{"compound": "ZnO", "system": "point defect Ce_Zn, +2 charge state, 1 × 10²⁰ defects per cm³, at 300 K within the relaxation time approximation, excluding scattering by free carriers", "method": "HSE06 (partly with r2SCAN force constants) + T-matrix and Boltzmann transport", "remark": "the same calculation in r2SCAN missed its lab check on dopants that give free carriers; the defect's scattering is probably a little low", "phonon frequency (below which 50% of the heat is carried) [THz]": 2.4, "phonon mean free path (below which 50% of the heat is carried) [nm]": 40}
{"compound": "4H-SiC", "space_group": "P63mc", "system": "Al on C's site, 4H polytype, hexagonal (h) C site, charge +4, 1 unpaired electron, Al relaxed off the site, like an interstitial beside a vacancy, no free-carrier scattering, 1e20 defects/cm³, 300 K, relaxation-time approximation", "method": "HSE06 (partly with r2SCAN force constants) + T-matrix and Boltzmann transport", "remark": "the same calculation in r2SCAN missed its lab check on dopants that give free carriers; the defect's scattering is probably a little low; leaves out scattering by the defect's spin or reorientation; rough, as its electronic state depends on the k-points", "phonon frequency (below which 50% of the heat is carried) [THz]": 2.1, "phonon mean free path (below which 50% of the heat is carried) [nm]": 1300}
{"compound": "GaN", "system": "point defect Nb_Ga, net charge +1, 1 unpaired e⁻, 1E20 defects/cc, temperature 300 K, relaxation-time approx., free-carrier scattering omitted", "method": "r2SCAN + T-matrix and Boltzmann transport", "remark": "this method missed its lab check on dopants that give free carriers; the defect's scattering is probably a little low; leaves out scattering by the defect's spin or reorientation", "phonon frequency (below which 50% of the heat is carried) [THz]": 3.9, "phonon mean free path (below which 50% of the heat is carried) [nm]": 180}
{"compound": "β-Si3N4", "space_group": "P63/m", "system": "point defect Zn_Si, neutral defect with 2 unpaired electrons, concentration 1 × 10²⁰ cm⁻³, T = 300 K, RTA", "method": "r2SCAN + T-matrix and Boltzmann transport", "remark": "this method missed its lab check; leaves out scattering by the defect's spin or reorientation; may not be converged in the phonon mesh; this method makes the pure crystal's conductivity far too high; the force constants are rough; sensitive to a small gap between the defect's levels", "phonon frequency (below which 50% of the heat is carried) [THz]": 2.6, "phonon mean free path (below which 50% of the heat is carried) [nm]": 520}